Computed values

OH adsorbed on Ir(111) precovered with 1.9 hfac per nm², 1.61 nm² cell, hfac: hexafluoroacetylacetonate by optB88-vdW//rev-vdW-DF2 (remark: the same calculation in rev-vdW-DF2 missed its lab check on clean surfaces; the layer rearranges into a higher form than its reference, and a lower one may exist) => ΔE_form (ref. H2O(g) and H2(g)) 0.11 eV
cyclo-CCH(O)CH2CH2CCHCHCH adsorption structure on Rh(100) by optB88-vdW//rev-vdW-DF2 (remark: the same calculation in rev-vdW-DF2 missed its lab check) => formation energy referenced to gas-phase H2O, CH4 and H2 6.73 eV
C interstitial near the nitrided SiO2/4H-SiC interface on the polar (0001) and (000-1) faces, 0.6 Å into the amorphous SiO2 from interface 2, the C face, (000-1), of 4H-SiC against nitrided SiO2, bonded to 2 C at charge +2, bonded to 1 C + 3 Si at charge -2, Fermi level at the VBM of 4H-SiC, against graphite by r2SCAN meta-GGA (remark: one site in one model; its depth differs with its charge; not checked against measurements) => defect formation energy in charge state -2 8.36 eV
CH3O on Mo(321) with preadsorbed ethylbenzene (1.2 molecules/nm²), 1.67 nm² cell, PhEt: ethylbenzene by rev-vdW-DF2 (remark: this method missed its lab check on clean surfaces) => formation energy referenced to gas-phase CH4, H2O and H2 -0.80 eV